According to r²SCAN, Sn_Hf in tetragonal HfSiO4 (space group I4_1/amd) (on 1 of 6 sublattice sites) has a lattice constant a of 6.545 Å, a unit-cell parameter c of 5.981 Å, a doped-site bond distance d_avg, averaged over the 8 nearest neighbours of 2.192 Å and a relative change in volume per atom of -0.050 %.

According to r²SCAN, Lu substituting for Mg in MgCu2SiS4 (space group Pmn21) (1 in 4) has a lattice constant a of 7.662 Å, a b-axis length of 6.436 Å, a unit-cell parameter c of 6.105 Å, a doped-site bond distance d_avg, averaged over the 4 nearest neighbours of 2.609 Å and a relative change in volume per atom of 1.273 %.

At the r²SCAN level, Mn_Cd (site 2 of 6) in orthorhombic Cd8S7Se (space group Pmm2) (on 1 of 16 sublattice sites) shows a lattice constant a of 4.168 Å, a b-axis length of 8.339 Å, a unit-cell parameter c of 11.76 Å, a doped-site bond distance d_avg, averaged over the 4 nearest neighbours of 2.429 Å and a relative change in volume per atom of -0.943 %.

At the PBEsol level, Pb_Pt in cubic CoPt3 (space group Pm-3m) (on 1 of 24 sublattice sites) shows a lattice constant a of 3.851 Å, a doped-site bond distance d_avg, averaged over the 12 nearest neighbours of 2.780 Å and a relative change in volume per atom of 1.657 %.

At the r²SCAN level, In substituting for Ga (site 3 of 3) in Ga3AlNP3 (space group Pmm2) (1 in 12) shows a lattice constant a of 3.724 Å, a b-axis length of 3.727 Å, a unit-cell parameter c of 10.42 Å, a doped-site bond distance d_avg, averaged over the 4 nearest neighbours of 2.472 Å and a relative change in volume per atom of 1.607 %.

At the PBEsol level, a slab model of the (101) surface of Nb5Al3 (around 11 Å in thickness) shows a lattice constant a of 10.35 Å, a b-axis length of 11.51 Å, a mean nearest-neighbour distance of 2.660 Å and a distance between the outermost atomic planes of 9.539 Å.

At the r²SCAN level, Ge_Sn in monoclinic Ag2HgSnSTe3 (space group Cm) (on 1 of 4 sublattice sites) shows a lattice constant a of 8.813 Å, a b-axis length of 8.964 Å, a unit-cell parameter c of 7.631 Å, a doped-site bond distance d_avg, averaged over the 4 nearest neighbours of 2.540 Å and a relative change in volume per atom of -1.356 %.

At the r²SCAN level, Sn substituting for B in wurtzite BP (space group P63mc) (4.17% Sn) shows a lattice constant a of 3.237 Å, a unit-cell parameter c of 5.344 Å, a doped-site bond distance d_avg, averaged over the 4 nearest neighbours of 2.356 Å and a relative change in volume per atom of 3.871 %.